Simulation summary

Task: estimate the HSE06 result for the H_i defect in alpha-quartz silicon(IV) oxide (each chemical potential set to the energy per atom of the pure element) (remark: not checked against measurements).
Answer: ΔHf (EF = E_VBM + Eg/2) 1.03 eV, stable charge state q at midgap EF 1 e, formation energy in the +1 charge state with the Fermi level at the valence band maximum -2.88 eV and formation energy in the -1 charge state with the Fermi level at the valence band maximum 7.41 eV

Task: estimate the LAK on r²SCAN geometries result for an O atom (neighbours In at 2.09 Å (which has 3 O), In at 2.09 Å (6 O), In at 2.12 Å (6 O); 2.88 Å from the defect) at an O vacancy holding one H (charge 0; as H on metal; the missing O was bonded to 1 In, 1 Ga and 2 Zn; nearest metals Ga at 1.9 Å, Zn at 2.4 Å, Zn at 2.5 Å, In at 2.9 Å and Ga at 3.4 Å) in amorphous InGaZnO4 (cooled at 270 K/ps) (remark: a learned potential made the glass; this form is never the stable one in HSE06).
Answer: integrated s spin density within the atom's PAW sphere 0.006 electrons and p component of the local spin magnetization in the PAW sphere 0.056 electrons

Q: What does r²SCAN+rVV10//rev-vdW-DF2 give for the reaction step from WOCl4* and AlH2* to WOCl3* and AlH2Cl* on the W(110) facet (remark: this method puts whole depositions too far uphill)?
A: The reaction energy with each species adsorbed separately is -1.32 eV.

Task: estimate the HSE06 result for H_i point defect near the interface of a-HfO2 on a-In2O3 (host a-HfO2, depth from interface 2: 3.0 Å, bonded neighbors: 1 O at q = +1, 3 Hf at q = -1) (remark: one site in one model; shallow levels aren't counted).
Answer: thermodynamically stable charge state for all Fermi levels in the gap of amorphous In2O3 1 e

Task: estimate the PBEsol on HSE06 geometries result for a nearest-neighbor O_i–Al_Si pair in β-trisilicon tetranitride (charge 0, spin 1/2, about C1 symmetry, nucleus: O with 1 N at 1.44 Å and 1 Al at 1.99 Å, part of the defect and with the most spin).
Answer: a_iso(¹⁷O) -20.5 MHz, ¹⁷O anisotropic HFCC A_aniso (A∥ = A_iso + 2A_aniso) -62.3 MHz, nuclear quadrupole coupling constant of ¹⁷O 12.5 MHz and Voronoi spin population of the atom 0.372 electrons

Q: What does r²SCAN+rVV10 give for the 180° wall between polar domains on the (10-10) plane of wurtzite Al0.796B0.204N (inversion domain boundary of zigzag IDB* type, one randomly generated alloy arrangement with 216 sites)?
A: The cell length a (monodomain) is 3.002 Å and the c-axis lattice parameter (single domain) is 4.809 Å.

Q: What does r²SCAN+rVV10 give for a free-standing (011) film of 8 cation layers cut from polar orthorhombic (Pca21) Hf0.5Zr0.5O2 (polar axis c, Hf and Zr in alternate planes, with 3 HF taken up on each face per 37 Å² cell) (remark: not checked against measurements)?
A: The average M–(μ_3-OH) bond length at the P+ surface is 2.27 Å, the average Bader charge of OH coordinated to 3 cations on the positively polarized surface is -0.67 e, the mean bond length ⟨d⟩ between H2O and its 1 cation neighbour on the face with positive bound charge is 2.18 Å and the Bader charge averaged over H2O species bonded to 1 cation at the surface with positive bound charge is 0.06 e.

Q: What does r²SCAN give for a Ga atom (bonded to 4 O; 2.84 Å from the defect) at an O vacancy (charge 0; the missing O was bonded to 2 In and 1 Ga; nearest metals In at 1.6 Å, In at 1.8 Å, In at 2.7 Å, Ga at 2.8 Å and Ga at 3.4 Å) in non-crystalline In–Ga–Zn oxide with [In]:[Ga]:[Zn] = 2:1:1 (remark: not checked against measurements; a learned potential made the glass; with the core hole its sign may differ)?
A: The Ga 1s binding energy shift in the initial-state approximation, relative to the Ga mean in the pristine film is 0.16 eV and the initial-state ΔBE(Ga 1s) vs. the same atom without the defect is 0.46 eV.

Q: What does harmonic transition-state theory on RPBE//rev-vdW-DF2 give for HCl_ads → Cl_ads + H_ads on RuAl(100), Al-terminated (remark: no saddle was found on the path)?
A: The lg(k_fwd/s⁻¹) at 200 °C is 12.6, the lg(k_fwd/s⁻¹) at 300 °C is 12.9, the lg(k_fwd/s⁻¹) at 400 °C is 13.1, the base-10 logarithm of the per-site reverse rate constant in s⁻¹ at 300 °C and unit coverages is -2.3 and the log10 of the reaction probability per gas-surface collision at 300 °C is -1.0.

Task: estimate the r²SCAN+rVV10 result for tetragonal (P42/nmc) HfO2 with Ba on 3.12% of the cation sites and compensating vacancies on 1.56% of the O sites (clamped to the polar phase's (111) plane at +2% biaxial strain, in its own lowest orientation, one quasi-random Hf31BaO63 cell) (remark: this method missed its lab check; the tetragonal cell is distorted, and is tetragonal only on average).
Answer: energy relative to the polar o-phase (Pca2_1) film 42.5 meV per formula unit

Q: What does r²SCAN + T-matrix and Boltzmann transport give for W on Si's site in 3C-SiC [F-43m] (charge +2, no free-carrier scattering, 1e20 defects/cm³) (remark: this method missed its lab check on dopants that give free carriers; the defect's scattering is probably a little low)?
A: The average phonon-defect relaxation rate 1/τ at 2 THz, force-constant change only is 0.14 ns⁻¹, the average phonon-defect relaxation rate 1/τ at 3 THz, force-constant change only is 0.73 ns⁻¹, the average phonon-defect relaxation rate 1/τ at 4 THz, force-constant change only is 2.3 ns⁻¹, the average phonon-defect relaxation rate 1/τ at 6 THz, force-constant change only is 11 ns⁻¹, the average phonon-defect relaxation rate 1/τ at 8 THz, force-constant change only is 37 ns⁻¹ and the average phonon-defect relaxation rate 1/τ at 12 THz, force-constant change only is 47 ns⁻¹.

Q: What does RPBE + Boltzmann transport with electron-phonon scattering give for B19 WIr [No. 51] (lattice constants ordered as b < a < c) (remark: the same calculation in r2SCAN missed its lab check on Hall coefficients for a constant mean free path)?
A: The ordinary low-field Hall coefficient RH for B ∥ a at 295 K (negative for electrons) is 3.00 ×10⁻¹⁰ m³/C, the ordinary Hall coefficient for B ∥ b and ωcτ ≪ 1 at 295 K (RH < 0 for electrons) is 3.75 ×10⁻¹⁰ m³/C, the weak-field ordinary Hall constant at 295 K for a c-axis field (positive if hole-like) is 2.22 ×10⁻¹⁰ m³/C, the ordinary Hall coefficient R0 in the weak-field limit at 295 K, averaged over directions (negative for electron-like carriers) is 2.99 ×10⁻¹⁰ m³/C and the phonon-limited μH at 295 K (from directional averages) is 25 cm2/V·s.

Task: estimate the PBEsol ΔSCF on r²SCAN+rVV10 geometries result for an O atom (bonded to Mo, and to 2 Ru of the surface) of intact adsorbed MoO2Cl2 on Ru(0001)-(2×2) with 0.25 ML of O in hcp sites (surface concentration Γ = 0.99 nm⁻²) (remark: not checked against measurements; at best metastable, as a reacted form is lower).
Answer: O 1s core-level shift (CLS) from O bound to Mo in gas-phase MoO2Cl2 after conversion to the vacuum scale by adding the adsorbate-free surface's work function -3.03 eV

Q: What does scalar-relativistic r²SCAN give for an isolated pair of neutral Mn and Ba atoms (lowest electronic state found, positive if the Ba end is positive)?
A: The permanent dipole moment (PDM) at R = 0.3 Å is 1.99 D, the permanent dipole moment (PDM) at R = 0.35 Å is 0.43 D, the permanent dipole moment (PDM) at R = 0.4 Å is -2.20 D, the permanent dipole moment (PDM) at R = 0.45 Å is 0.04 D, the permanent dipole moment (PDM) at R = 0.5 Å is -0.40 D and the permanent dipole moment (PDM) at R = 0.6 Å is 0.98 D.

Task: estimate the r²SCAN result for an O atom (bonded to 1 In and 3 Zn at 1.94 to 2.13 Å) in a-In-Zn-O (cation ratio In:Zn = 1:3) (pristine, quenched model 1) (remark: such values missed their lab check; a learned potential made the glass).
Answer: ¹⁷O quadrupolar coupling constant C_Q -1.35 MHz and asymmetry parameter of the nuclear quadrupole interaction 0.76

Q: What does LAK on r²SCAN geometries give for an O atom (bonded to 2 In and 2 Zn; 3.81 Å from the defect) at interstitial H (charge +1; as a hydroxyl; nearest metals Zn at 2.4 Å, Zn at 2.6 Å, Zn at 2.6 Å, In at 2.7 Å and In at 2.8 Å) in a-In-Zn-O (cation ratio In:Zn = 1:2) (remark: such values missed their lab check; a learned potential made the glass)?
A: The ¹⁷O quadrupolar coupling constant C_Q is 2.04 MHz.

Task: estimate the ωB97X-D3(BJ) result for gaseous Mo(C4H6)(CO)2 (name: (butadiene)dicarbonylmolybdenum).
Answer: Hirshfeld charge q(Mo) 0.44 e, Hirshfeld charge on the butadiene ligand -0.15 e, lowest net charge of one carbonyl ligand from Hirshfeld population analysis -0.19 e and most positive Hirshfeld charge on a single CO ligand -0.10 e

Task: estimate the LDA on PBEsol geometries result for randomly placed Si atoms on Zr sites in ZrN [Fm-3m] (12.0 per 100 lattice sites, or 24% of the Zr sites) (remark: the lattice partly rebuilt itself on relaxing).
Answer: g(EF), electronic density of states per atom at the Fermi level 0.31 states/(eV atom)

Q: What does scalar-relativistic r²SCAN give for an isolated pair of neutral Ba and Hg atoms (lowest electronic state found, spin-unrestricted)?
A: The difference between the numbers of majority- and minority-spin electrons at 0.4 Å is 2, the difference between the numbers of majority- and minority-spin electrons at 0.45 Å is 2, the difference between the numbers of majority- and minority-spin electrons at 0.5 Å is 2, the difference between the numbers of majority- and minority-spin electrons at 0.6 Å is 2, the difference between the numbers of majority- and minority-spin electrons at 0.7 Å is 2 and the difference between the numbers of majority- and minority-spin electrons at 0.8 Å is 2.

Q: What does r²SCAN give for a Zn atom (bonded to 5 O at 1.93 to 2.13 Å) in a-In-Zn-O (cation ratio In:Zn = 1:1) (pristine, quenched model 3) (remark: such values missed their lab check; a learned potential made the glass)?
A: The nuclear quadrupole coupling constant C_Q of ⁶⁷Zn is 9.1 MHz and the asymmetry parameter of the nuclear quadrupole interaction is 0.87.

Q: What does ωB97X-D3(BJ) give for gaseous SbH2(SH)⁻ (doublet, anion of: dihydrido(sulfanyl)antimony)?
A: The vibrational zero-point energy is 0.551 eV, the lowest harmonic vibrational wavenumber is 71 cm⁻¹ and the maximum harmonic vibrational wavenumber is 2741 cm⁻¹.

Task: estimate the HSE06 result for the Ti_C defect in carbon [No. 227] (remark: this method missed its lab check on levels).
Answer: ZPL (h⁺ capture at q = -1) 4.12 eV, reorganisation energy λ for hole capture by a centre of charge -1 0.22 eV, average phonon energy for hole capture in charge state -1 60 meV, ΔEb (classical, nonradiative hole capture, q = -1) 17.30 eV, emission maximum assuming radiative hole capture by a center of charge -1 3.90 eV and 300 K emission peak width (FWHM) for capture of a VBM hole by the -1 charge state 0.30 eV

Task: estimate the LDA result for a perovskite SrTiO3 supercell of 4 formula units with 1 Sr vacancy and 1 O vacancy (T = 0 K, single domain, strain fixed at the zero-stress geometry, most favorable configuration found, SG Cm, pseudocubic a ≤ b ≤ c) (remark: the same calculation in r2SCAN+rVV10 missed its lab check; a very soft mode makes the permittivity uncertain along one axis; functionals disagree over twofold along one direction; functionals disagree on whether it's polar; the cell is polar, so this may be a frozen ferroelectric's response; omits the quantum motion that keeps real SrTiO3 non-polar).
Answer: min. principal dielectric constant (static) 21.8, intermediate principal value of the static permittivity tensor 38.9 and ε_static (largest eigenvalue) 410

Q: What does r²SCAN ΔSCF on r²SCAN+rVV10 geometries give for a Cl atom (bonded to Si) of gaseous chlorosilane (SiH3Cl) (isolated molecule)?
A: The Cl 2p3/2 photoelectron peak position on a vacuum-referenced binding-energy scale calibrated with one experimental line is 206.26 eV, the chemical shift ΔEb of the chlorine 2p3/2 binding energy relative to chlorine bonded to hydrogen in HCl vapour is -1.13 eV, the initial-state term of ΔEB(Cl 2p3/2) relative to Cl attached to H in HCl gas is -0.29 eV and the screening contribution to the Cl 2p3/2 binding energy shift with respect to Cl bound to H in gaseous HCl is -0.84 eV.